the gas-phase dissociative ionization e⁻ + SbH2(NCO) → SbH2 + NCO⁺ + 2 e⁻ / ωB97M-V//ωB97X-D3(BJ) (remark: not checked against measurements) / thermochemical threshold E_th(0 K): 14.80 eV
the gas-phase dissociative ionization e⁻ + V(OMe)4 → V(OMe)3 + OCH3⁺ (rearranged) + 2 e⁻ / r2SCAN-D4//ωB97X-D3(BJ) (remark: not checked against measurements) / thermochemical threshold E_th(0 K): 11.16 eV
electron-attachment-induced fragmentation of vapor-phase SiFBr into SiF⁻ and neutral Br / r2SCAN-D4//ωB97X-D3(BJ) (remark: not checked against measurements) / thermochemical threshold E_th(0 K): 2.95 eV
gas-phase dissociative electron attachment e⁻ + ZnEt(OH) → Zn(OH) + C2H5⁻ / ωB97M-V//ωB97X-D3(BJ) (remark: not checked against measurements) / thermochemical threshold E_th(0 K): 3.23 eV
gas-phase dissociative electron attachment e⁻ + AlH2(NMe2) → AlH2⁻ + NMe2 / CCSD(T)//ωB97X-D3(BJ) (remark: not checked against measurements) / thermochemical threshold E_th(0 K): 3.01 eV
gas-phase dissociative electron attachment e⁻ + GaCl2(StBu) → GaCl2 + StBu⁻ / B2GP-PLYP-D3(BJ)//ωB97X-D3(BJ) (remark: not checked against measurements) / thermochemical threshold E_th(0 K): 1.42 eV
gas-phase DEA reaction SiOCl2 + e⁻ → SiCl2 + O⁻ / r2SCAN-D4//ωB97X-D3(BJ) (remark: not checked against measurements) / thermochemical threshold E_th(0 K): 4.14 eV
dissociative ionization of gaseous ZnH(SiH3) into Zn(SiH3) + H⁺ + 2 e⁻ by electron impact / B2GP-PLYP-D3(BJ)//ωB97X-D3(BJ) (remark: not checked against measurements) / thermochemical threshold E_th(0 K): 16.69 eV
gas-phase dissociative ionization e⁻ + c-C5HF7 → C5F7⁺ (SMILES FC1=[C]C(F)(F)C(F)(F)C1(F)F) (rearranged) + H + 2 e⁻, parent molecule: 1,3,3,4,4,5,5-heptafluorocyclopentene / r2SCAN-D4//ωB97X-D3(BJ) / thermochemical threshold E_th(0 K): 12.78 eV
the gas-phase dissociative electron attachment e⁻ + MeSO3H → SO2(OH) + CH3⁻, parent molecule: methanesulfonic acid / r2SCAN-D4//ωB97X-D3(BJ) (remark: not checked against measurements) / thermochemical threshold E_th(0 K): 3.07 eV
gas-phase dissociative electron attachment e⁻ + TiCl3(NMe2) → TiCl3⁻ + NMe2 / PBE0-D3(BJ)//ωB97X-D3(BJ) (remark: not checked against measurements) / thermochemical threshold E_th(0 K): 0.96 eV
gas-phase dissociative ionization e⁻ + VO(OMe)3 → VO(OMe)2 + OCH3⁺ (rearranged) + 2 e⁻ / B2GP-PLYP-D3(BJ)//ωB97X-D3(BJ) (remark: not checked against measurements) / thermochemical threshold E_th(0 K): 11.26 eV
gas-phase dissociative electron attachment e⁻ + In(NHMe) → In⁻ + NHMe / B2GP-PLYP-D3(BJ)//ωB97X-D3(BJ) (remark: not checked against measurements; an atom's spin-orbit lowering may be too small) / thermochemical threshold E_th(0 K): 2.52 eV
gas-phase dissociative electron attachment e⁻ + Co(MeCp)H → Co(MeCp)⁻ + H / ωB97M-V//ωB97X-D3(BJ) (remark: not checked against measurements) / thermochemical threshold E_th(0 K): 2.38 eV
gas-phase ion-pair formation e⁻ + InMeF2 → InMeF⁺ + F⁻ + e⁻ / r2SCAN-D4//ωB97X-D3(BJ) (remark: not checked against measurements) / thermochemical threshold E_th(0 K): 8.67 eV
gas-phase dissociative ionization e⁻ + SiMeBr2 → SiMeBr + Br⁺ + 2 e⁻ / ωB97M-V//ωB97X-D3(BJ) (remark: not checked against measurements) / thermochemical threshold E_th(0 K): 14.19 eV
gas-phase dissociative ionization e⁻ + GaH2(OEt) → GaH(OEt)⁺ + H + 2 e⁻ / ωB97M-V//ωB97X-D3(BJ) (remark: not checked against measurements) / thermochemical threshold E_th(0 K): 10.24 eV
gas-phase dissociative electron attachment e⁻ + SiH(NHMe) → Si(NHMe) + H⁻ / B2GP-PLYP-D3(BJ)//ωB97X-D3(BJ) (remark: not checked against measurements) / thermochemical threshold E_th(0 K): 2.62 eV
gas-phase dissociative ionization e⁻ + Hdmae → dmae⁺ (rearranged) + H + 2 e⁻, parent molecule: 2-dimethylaminoethanol, dmae: 2-dimethylaminoethoxyl radical / PBE0-D3(BJ)//ωB97X-D3(BJ) / thermochemical threshold E_th(0 K): 9.23 eV
gas-phase dissociative electron attachment e⁻ + GeF4(NHMe2) → GeF3(NHMe2) + F⁻ / r2SCAN-D4//ωB97X-D3(BJ) (remark: not checked against measurements) / thermochemical threshold E_th(0 K): 1.93 eV
gas-phase ion-pair formation e⁻ + AlMe2(NHMe) → AlMe(NHMe)⁺ + CH3⁻ + e⁻ / B2GP-PLYP-D3(BJ)//ωB97X-D3(BJ) (remark: not checked against measurements) / thermochemical threshold E_th(0 K): 9.80 eV
electron-induced dipolar dissociation of gaseous BiOCl into O⁻ and BiCl⁺ / PBE0-D3(BJ)//ωB97X-D3(BJ) (remark: not checked against measurements) / thermochemical threshold E_th(0 K): 10.09 eV
reaction ZrFCl3(g) + e⁻ → ZrFCl2⁺(g) + Cl(g) + 2e⁻ / ωB97M-V//ωB97X-D3(BJ) (remark: not checked against measurements) / thermochemical threshold E_th(0 K): 12.83 eV
electron-induced heterolysis AlCl2(NH2) → AlCl2⁺ + NH2⁻ in the gas phase / PBE0-D3(BJ)//ωB97X-D3(BJ) (remark: not checked against measurements) / thermochemical threshold E_th(0 K): 11.77 eV
gas-phase ion-pair formation e⁻ + phenol → OPh⁺ + H⁻ + e⁻ / ωB97M-V//ωB97X-D3(BJ) (remark: not checked against measurements) / thermochemical threshold E_th(0 K): 11.47 eV
the gas-phase dissociative electron attachment e⁻ + CH3CF2CH3 → CH3CF2⁻ + CH3, parent molecule: 2,2-difluoropropane / PBE0-D3(BJ)//ωB97X-D3(BJ) (remark: not checked against measurements) / thermochemical threshold E_th(0 K): 3.43 eV
electron-attachment-induced fragmentation of vapor-phase NbOBr2 into NbOBr⁻ and neutral Br / PBE0-D3(BJ)//ωB97X-D3(BJ) (remark: not checked against measurements) / thermochemical threshold E_th(0 K): 2.40 eV
the gas-phase ion-pair formation e⁻ + BiF → Bi⁺ + F⁻ + e⁻ / CCSD(T)//ωB97X-D3(BJ) (remark: not checked against measurements; an atom's spin-orbit lowering may be too small) / thermochemical threshold E_th(0 K): 7.82 eV
the gas-phase dissociative electron attachment e⁻ + InCl2(SMe) → InCl(SMe)⁻ + Cl / r2SCAN-D4//ωB97X-D3(BJ) (remark: not checked against measurements) / thermochemical threshold E_th(0 K): 1.00 eV
gas-phase dissociative ionization e⁻ + PMe → P + CH3⁺ + 2 e⁻ / B2GP-PLYP-D3(BJ)//ωB97X-D3(BJ) (remark: not checked against measurements) / thermochemical threshold E_th(0 K): 12.43 eV
dissociative ionization of gaseous BHI2 into BHI + I⁺ + 2 e⁻ by electron impact / CCSD(T)//ωB97X-D3(BJ) (remark: not checked against measurements) / thermochemical threshold E_th(0 K): 13.71 eV
the gas-phase dissociative electron attachment e⁻ + HCO → CH + O⁻ / B2GP-PLYP-D3(BJ)//ωB97X-D3(BJ) (remark: not checked against measurements) / thermochemical threshold E_th(0 K): 6.87 eV